{"compound": "orthorhombic Rb2PtS2(001)/tetragonal CuAlS2(110) stack", "method": "r2SCAN+rVV10 with HSE06 band edges", "ΔE_v (Rb2PtS2 relative to CuAlS2) [eV]": 1.96, "ΔE_c (Rb2PtS2 relative to CuAlS2) [eV]": 1.23}
{"compound": "tetragonal CuAlS2(101) on a ferroelectric orthorhombic HfO2(210) substrate", "method": "r2SCAN+rVV10", "work of separation [J/m^2]": 1.95, "minimum interfacial distance [Å]": 1.80, "interface dipole Δ [eV]": 1.71}
{"compound": "cubic RbHgF3(100)/cubic BaSe(100) stack", "method": "r2SCAN+rVV10 with HSE06 band edges", "ΔE_v (RbHgF3 relative to BaSe) [eV]": -1.56, "ΔE_c (RbHgF3 relative to BaSe) [eV]": -2.00}
{"compound": "P4/mmm CoPt(001) on Fm-3m MnS(100)", "method": "r2SCAN+rVV10", "remark": "this method failed a lab check: work of separation", "work of separation [J/m^2]": 2.14}
{"compound": "V(110) on Y2O3(110) (bixbyite structure)", "method": "r2SCAN+rVV10", "remark": "this method failed a lab check: a work of adhesion's change between two substrates", "work of separation [J/m^2]": 1.72, "W_ad (capped at 2γ_metal) [J/m^2]": 1.72, "Young's contact angle [deg]": 114}
{"compound": "P21/c NdPO4(001) on P63/mmc MoTe2(0001)", "method": "r2SCAN+rVV10", "work of separation [J/m^2]": 0.354, "minimum interfacial distance [Å]": 3.11, "interface dipole Δ [eV]": -0.0149}
{"compound": "α-Al(100)/cubic ScF3(100) interface", "method": "r2SCAN+rVV10 with HSE06 band edges", "remark": "this method failed a lab check: a barrier's change between two metals on one substrate", "Schottky barrier to the conduction band [eV]": 1.46, "Schottky barrier to the valence band [eV]": 7.34}
{"compound": "Mo(110) bonded to rutile-structured TiO2(100)", "method": "r2SCAN+rVV10", "interface spacing [Å]": 1.36}